When Ca on Hf's site next to Zr on Hf's site in monoclinic HfO2 (P21/c) (charge -1, spin 1/2, about C1 symmetry, nucleus: O with 1 O at 2.13 Å and 4 Hf at 2.21 to 2.34 Å, 2.13 Å from the atom with the most spin) is calculated with DD-PBE0 on HSE06 geometries (remark: this charge is never the stable one), the isotropic ¹⁷O hyperfine coupling a is -68.1 MHz, the axial ¹⁷O hyperfine coupling b (A∥ = a + 2b) is -57.5 MHz, the quadrupole coupling eQVzz/h of ¹⁷O is -5.64 MHz and the net spin on the atom (in its Voronoi cell) is 0.351 electrons.
We ran DD-PBE0 on HSE06 geometries on the F–Nb complex (Fᵢ–Nb_Zr) in baddeleyite (O₂Zr) (charge -2, spin 1, about C1 symmetry, nucleus: O with 2 Zr at 2.01 to 2.03 Å and 1 Nb at 2.10 Å, 2.1 Å from the atom with the most spin) and found that its isotropic ¹⁷O hyperfine coupling a is 3.29 MHz, its axial ¹⁷O hyperfine coupling b (A∥ = a + 2b) is 1.20 MHz and its net spin on the atom (in its Voronoi cell) is 0.061 electrons.
We ran HSE06 on the Zn–C complex (ZnAl–CAl) in corundum (Al₂O₃) (charge +1, spin 1/2, about C1 symmetry, nucleus: O with 3 Al at 1.77 to 1.87 Å, 2.58 Å from the atom with the most spin) and found that its isotropic ¹⁷O hyperfine coupling a is -9.89 MHz, its axial ¹⁷O hyperfine coupling b (A∥ = a + 2b) is -7.04 MHz, its quadrupole coupling eQVzz/h of ¹⁷O is 3.92 MHz, its field-gradient asymmetry η is 0.24, its net spin on the atom (in its Voronoi cell) is 0.038 electrons and its net s spin on the atom (in its PAW sphere) is 0.002 electrons.
We ran PBEsol on HSE06 geometries on Al on Zr's site next to Ga on Hf's site in HfZrO4 (Pc) (polar orthorhombic phase, Hf and Zr in alternate (001) planes, charge -1, spin 1/2, about C1 symmetry, nucleus: O with 1 Al at 1.95 Å and 1 Zr at 2.42 Å, with the most spin) (remark: this charge is never the stable one) and found that its isotropic ¹⁷O hyperfine coupling a is -29.8 MHz, its axial ¹⁷O hyperfine coupling b (A∥ = a + 2b) is -102 MHz, its quadrupole coupling eQVzz/h of ¹⁷O is -10.1 MHz and its net spin on the atom (in its Voronoi cell) is 0.689 electrons.